{"compound": "CuAu-ordered copper indium sulfide", "space_group": "P-4m2, tetragonal", "system": "(110)-plane biaxial strain: +3%", "method": "r²SCAN", "lowest zone-centre optic mode frequency (negative when imaginary) [1/cm]": 65.58}
{"compound": "CdGaAlSTe3", "space_group": "P1", "method": "PET-MAD-S 1.6+D3(BJ) (machine-learned potential)", "VRH shear modulus G [GPa]": 19.04, "Hill-averaged Young's modulus [GPa]": 48.26, "highest Gamma-point phonon wavenumber of the calculated cell [1/cm]": 407.2, "ν (Hill average)": 0.267, "longitudinal wave speed c_L in a polycrystal [km s⁻¹]": 3.463, "v_t (polycrystal) [km s⁻¹]": 1.952}
{"compound": "orthorhombic TiGeO4", "space_group": "Cmmm, orthorhombic", "system": "under 15 GPa pressure", "method": "r²SCAN", "calculated band gap [eV]": 1.80}
{"compound": "chalcopyrite-type ZGP", "system": "(001)-plane biaxial strain: -1%", "method": "PET-OMat-S+D3(BJ) (machine-learned potential)", "ΔE vs. the undeformed cell [meV/atom]": 1.620, "⟨σ_∥⟩ (tension positive) [GPa]": -1.342}
{"compound": "rhombohedral AgSr2Sb", "space_group": "R-3m, rhombohedral", "method": "TM", "formation enthalpy [eV/atom]": -0.66}
{"compound": "trigonal PbSnGe2Te6", "space_group": "P312, trigonal", "system": "(0001)-plane biaxial strain: +0.5%", "method": "r2SCAN+rVV10", "cell length a [Å]": 7.267, "length of lattice vector c [Å]": 7.357, "density [g/cm³]": 6.104, "average distance from each atom to its closest neighbor [Å]": 2.662, "d_min(Te–first shell) [Å]": 2.586, "d_max from Te to its first coordination shell [Å]": 2.586}
{"compound": "orthorhombic Ga6CdZn2W3", "space_group": "Fmmm, orthorhombic", "method": "HSE12", "electronic DOS in a window of about ±0.4 eV centered on the Fermi energy [states/eV per atom]": 0.067}
{"compound": "tetragonal Cd2AsI", "space_group": "I-42d, tetragonal", "method": "PBEsol+D3", "effective mass of electrons [m_e]": 0.08}